{"formula": "AlCuAg", "sg": "P-6m2", "xc": "r2SCAN", "density of electronic states g(E) within roughly 0.2 eV on either side of the Fermi level [states/eV per atom]": 0.180, "average v_F [10⁵ m/s]": 12.44}
{"formula": "3R-AlCuO2", "case": "-1% biaxial strain parallel to (11-20)", "xc": "HSE06+BSE", "binding energy of the lowest Q = 0 exciton [eV]": 0.533, "lowest dipole-allowed exciton energy [eV]": 3.602, "n(589 nm) with excitonic effects": 2.460}
{"formula": "Sn3Ti2C5", "sg": "R3m", "xc": "PBEsol", "remark": "without LO-TO splitting", "ω_max(Γ) [cm^-1]": 718}
{"formula": "Ba2LuSbO6", "sg": "Fm-3m", "xc": "r²SCAN0", "calculated band gap [eV]": 6.59}
{"formula": "Au2SrBa3O4I2", "sg": "Cm", "xc": "r2SCAN", "crystallographic density D_x [g cm⁻³]": 6.028, "mean nearest-neighbour (NN) spacing [Å]": 2.435, "unit-cell edge length a [Å]": 20.84, "lattice parameter b [Å]": 4.310, "c-axis lattice parameter [Å]": 7.483, "angle between the a and c axes of the conventional cell [°]": 96.94}
{"formula": "Zn3GeN", "sg": "Pm-3m", "xc": "r2SCAN", "remark": "without LO-TO splitting", "ω_max(Γ) [cm^-1]": 413}
{"formula": "VS", "sg": "Pnma", "case": "+0.5% biaxial strain parallel to (001)", "xc": "CHGNet 0.3.0 (machine-learned potential)", "energy relative to the unstrained structure [meV/atom]": 0.553, "average of the two in-plane principal stresses (tension taken as positive) [GPa]": 1.153}
{"formula": "Zn4BeSSe4", "sg": "R3m", "xc": "r²SCAN+rVV10", "E_form [eV/atom]": -0.86}
{"formula": "BaNaSF", "sg": "P4/nmm", "case": "+3.6% strain along [001], no Poisson relaxation", "xc": "RS-DDH", "calculated direct band gap [eV]": 5.146}
{"formula": "LaCaCsI6", "sg": "P312", "xc": "LDA", "remark": "doubtful: it relaxed to a cell whose proportions differ from the given one's by over 8%", "E_form [eV/atom]": -1.94}
{"formula": "ordered Sc0.75Al0.25N", "sg": "I4/mmm", "case": "-1% biaxial strain parallel to (001)", "xc": "mBEEF", "energy relative to the unstrained structure [meV/atom]": 2.655, "average of the two in-plane principal stresses (tension taken as positive) [GPa]": -4.369}
{"formula": "Zn2HgMg2Se5", "sg": "R3m", "xc": "HSE06", "cell volume per atom [Å^3/atom]": 25.7}
{"formula": "Zn4SSeTe2", "sg": "Cm", "case": "[010] axis strained uniaxially by -1.5%", "xc": "Stillinger-Weber (force field)", "cell volume per atom [Å^3/atom]": 24.8}
{"formula": "NbHf2CN2", "sg": "I4/mmm", "xc": "PBEsol", "incompressibility [GPa]": 286}
{"formula": "Ba3GeSn2O9", "sg": "P-3m1", "xc": "r2SCAN", "remark": "without LO-TO splitting", "ω_max(Γ) [cm^-1]": 751}
{"formula": "NaTe", "sg": "P-1", "xc": "r2SCAN", "remark": "doubtful: two programs disagree under PBEsol", "ε(0)": 10.9}
{"formula": "Al9Nb2W", "sg": "Fmmm", "xc": "WC", "E_form [eV/atom]": -0.32}
{"formula": "tetragonal GeO2", "case": "[110] axis strained uniaxially by +1.6%", "xc": "revM11", "calculated direct band gap [eV]": 9.562, "experiment": "unstrained GeO2 (rutile, P42/mnm): band gap 4.68 eV"}
{"formula": "ordered FeAl1.5Ga0.5", "sg": "C2", "case": "+0.5% biaxial strain parallel to (001)", "xc": "CHGNet 0.3.0 (machine-learned potential)", "cell volume per atom [Å^3/atom]": 13.1}
{"formula": "InZnAgMn", "sg": "P4mm", "xc": "PBEsol", "remark": "doubtful: it relaxed to a cell whose proportions differ from the given one's by over 8%", "density of electronic states g(E) within roughly 0.2 eV on either side of the Fermi level [states/eV per atom]": 0.513, "average v_F [10⁵ m/s]": 4.034, "spin polarization around the Fermi energy [%]": -13.55, "G_H [GPa]": 33.83, "VRH Young's modulus [GPa]": 89.90, "c11 [GPa]": 117.5}
{"formula": "Pt2RbKCs2C4", "sg": "Cm", "xc": "PET-OMat-S (machine-learned potential)", "shear sound speed (polycrystalline) [km s⁻¹]": 1.781, "Θ_D (elastic) [K]": 195.0}
{"formula": "half-Heusler BiRhHf", "xc": "LDA", "E_form [eV/atom]": -0.67}
{"formula": "SnGe8C", "sg": "R3m", "xc": "SCAN+rVV10", "cell volume per atom [Å^3/atom]": 21.5}
{"formula": "Y2PdGe", "sg": "Amm2", "xc": "PBEsol", "cell volume per atom [Å^3/atom]": 22.1}